{"compound": "bare (111) face of copper", "system": "inhibitor layer of methanethiol (bound by MeSH → CH3S* + ½ H2), lateral cell area: 1.48 nm²", "method": "rev-vdW-DF2//r2SCAN+rVV10", "remark": "r2SCAN+rVV10 missed its lab check on layers' densities and losses", "saturation packing density, limited by available sites or by a loss of over 0.9 eV in energy gain relative to the first molecule [molecules per nm²]": 6.1}
{"compound": "amorphous Si₃N₄ film surface with NH₂ and NH site densities of 4.3 and 4.3 nm⁻², respectively", "system": "inhibitor layer of methanesulfonic acid (bound by MeSO3H + NH2* → CH3SO3* + NH3), lateral cell area: 1.16 nm²", "method": "rev-vdW-DF2//r2SCAN+rVV10", "remark": "r2SCAN+rVV10 missed its lab check on layers' densities and losses; one patch of a glass that a learned potential made; the slab has a lower form", "saturation packing density, limited by available sites or by a loss of over 0.8 eV in energy gain relative to the first molecule [molecules per nm²]": 3.4}
{"compound": "methylated a-SiO₂ (SiOCH model) with 2.8 Si-CH₃ and 1.4 OH per nm²", "system": "inhibitor layer of pivalic acid (bound by tBuCOOH + OH* → C5H9O2* + H2O), lateral cell area: 1.45 nm²", "method": "ωB97M-V//r2SCAN+rVV10", "remark": "r2SCAN+rVV10 missed its lab check on layers' densities and losses; another form might fill its gaps; one patch of a glass that a learned potential made; the slab may have a lower form; this layer may not form", "saturation packing density, limited by available sites or by a loss of over 0.6 eV in energy gain relative to the first molecule [molecules per nm²]": 0.7}
{"compound": "amorphous HfO2 with 6.7 OH per nm²", "system": "inhibitor layer of diethyl sulfide (bound by Et2S → Et2S*), 1.19 nm² cell", "method": "ωB97M-V//r2SCAN+rVV10", "remark": "r2SCAN+rVV10 missed its lab check on layers' densities and losses; one patch of a glass that a learned potential made; this layer may not form", "saturation packing density, limited by available sites or by a loss of over 0.5 eV in energy gain relative to the first molecule [molecules per nm²]": 0.8}
{"compound": "bare (110) face of tungsten", "system": "inhibitor layer of (diethylamino)trimethylsilane (bound by SiMe3(NEt2) → SiC7H18N* + ½ H2), lateral cell area: 1.48 nm²", "method": "RPBE//r2SCAN+rVV10", "remark": "r2SCAN+rVV10 missed its lab check on layers' densities and losses", "saturation packing density, limited by available sites or by a loss of over 0.9 eV in energy gain relative to the first molecule [molecules per nm²]": 1.3}
{"compound": "bare (0001) face of ruthenium", "system": "inhibitor layer of (diethylamino)trimethylsilane (bound by SiMe3(NEt2) → SiC7H18N* + ½ H2), lateral cell area: 1.57 nm²", "method": "optB88-vdW//r2SCAN+rVV10", "remark": "r2SCAN+rVV10 missed its lab check on layers' densities and losses", "saturation packing density, limited by available sites or by a loss of over 1.0 eV in energy gain relative to the first molecule [molecules per nm²]": 1.9}
{"compound": "amorphous Al2O3 with 7.2 OH per nm²", "system": "inhibitor layer of (dimethylamino)trimethylsilane (bound by SiMe3(NMe2) + H* → SiC3H9* + C2H7N), 1.11 nm² cell", "method": "rev-vdW-DF2//r2SCAN+rVV10", "remark": "r2SCAN+rVV10 missed its lab check on layers' densities and losses; one patch of a glass that a learned potential made; the slab has a lower form", "saturation packing density, limited by available sites or by a loss of over 0.5 eV in energy gain relative to the first molecule [molecules per nm²]": 2.7}
{"compound": "bare Mo(110)", "system": "inhibitor layer of octylphosphonic acid (bound by OctPO3H2 → PC8H18O3* + ½ H2), 1.54 nm² cell", "method": "r2SCAN+rVV10", "remark": "this method missed its lab check on layers' densities and losses", "saturation packing density, limited by available sites or by a loss of over 2.0 eV in energy gain relative to the first molecule [molecules per nm²]": 5.9}
{"compound": "hydroxylated (1̄11) surface of monoclinic ZrO₂, with 4.5 bridging OH groups per nm²", "system": "inhibitor layer of pyridine (bound by pyridine → pyridine*), lateral cell area: 1.33 nm²", "method": "HSE06-D3(BJ)//r2SCAN+rVV10", "remark": "r2SCAN+rVV10 missed its lab check on layers' densities and losses; this layer may not form", "saturation packing density, limited by available sites or by a loss of over 0.5 eV in energy gain relative to the first molecule [molecules per nm²]": 3.8}